DFT results

At the r2SCAN+rVV10 level, a t-Hf0.5Zr0.5O2 (001) slab in vacuum (P42/nmc, 4 cation layers) (indexed on a 3.6 × 3.6 × 5.2 Å cell, Hf and Zr in alternate planes, in-plane lattice relaxed, with areas as cut, bare) (remark: not checked against measurements; the film left that phase as it relaxed, and what it became depends on the search; the k-mesh can miss a band edge) shows a mean electron affinity of the two faces of 3.51 eV. According to HSE06 on r2SCAN+rVV10 geometries, a t-ZrO2 (110) slab in vacuum (P42/nmc, 6 cation layers) (orientation given for a 3.6 × 3.6 × 5.2 Å bulk cell, 1 × 2 nitrogen atoms replacing 1 × 3 oxygen atoms per 26 Å² cell on each face) (remark: not checked against measurements; it may have no barrier to the lower form; only metastable; the k-mesh can miss a band edge) has an electron affinity from the bulk CBM, averaged over both surfaces of 3.33 eV. According to one-shot HSE06 on r2SCAN+rVV10 orbitals and geometries, a freestanding (101)-oriented HfO2 thin film 8 cation layers thick, cut from the ferroelectric orthorhombic Pca2_1 phase (polar axis along c, 3 HF adsorbed on each surface per 36 Å² cell) (remark: not checked against measurements; it may have no barrier to the lower form; sensitive to the arrangement of H; only metastable; the k-mesh can miss a band edge) has an EA (bulk band edge, positive polar face) of 0.51 eV.